{"compound": "Ba3Sc2O5F2", "space_group": "I4/mmm", "method": "r2SCAN meta-GGA", "band gap pressure coefficient [meV/GPa]": -9.2, "calculated slope of Eg versus the natural logarithm of volume [eV]": 0.91, "calculated aV (lowest direct gap) [eV]": 1.68, "K [GPa]": 98.5}
{"compound": "GaPd2Sr2", "space_group": "C2/c", "method": "r2SCAN meta-GGA", "free-carrier plasma energy without interband screening [eV]": 2.57, "unscreened plasma energy (minimum over polarisation directions) [eV]": 1.86, "lowest volume plasmon energy Ep [eV]": 7.17, "−Re(ε)/Im(ε) at a wavelength of 633 nm": 0.51, "solar absorptance of an opaque sample [%]": 40, "visible transmittance T_vis at a film thickness of 10 nm [%]": 38}
{"compound": "NpBr3", "space_group": "P63/m", "method": "r2SCAN+U", "formation energy [eV atom⁻¹]": -1.98, "measured": "formation enthalpy -1.88 eV/atom (hexagonal, 298 K)"}
{"compound": "MnRa2B6O12", "space_group": "R-3", "method": "r2SCAN+U", "manganese 3d occupation number per atom": 5.2, "occupied Mn 3d band centre relative to the VBM [eV]": -1.91, "boron 2p occupation number per atom": 1.1, "occupied B 2p band centre relative to the VBM [eV]": -6.46, "oxygen 2p occupation number per atom": 5.0, "occupied O 2p band centre relative to the VBM [eV]": -4.43}
{"compound": "TiPdSn", "space_group": "P63/mmc", "method": "r2SCAN meta-GGA", "absolute value of the spin moment μS at the Ti site (SOC included) [Bohr magnetons]": 0.97}
{"compound": "AgPd2Sb2", "space_group": "C2/m", "method": "r2SCAN meta-GGA", "electric field gradient Vzz at Sb [×10²¹ V/m²]": 6.13, "electric field gradient asymmetry η at the antimony nucleus": 0.59, "Sb quadrupolar coupling constant CQ (absolute value) [MHz]": 80.5, "highest zero-field quadrupole resonance frequency of the Sb nuclei [MHz]": 22.8}
{"compound": "C10H10Br4Cl2CuN2", "space_group": "C2/c", "method": "r2SCAN+rVV10", "calculated smallest direct band-gap energy Eg,dir [eV]": 0.80}
{"compound": "Rh2Y3Si4", "space_group": "C2/m", "method": "r2SCAN meta-GGA", "N(EF) [per eV per atom]": 0.46}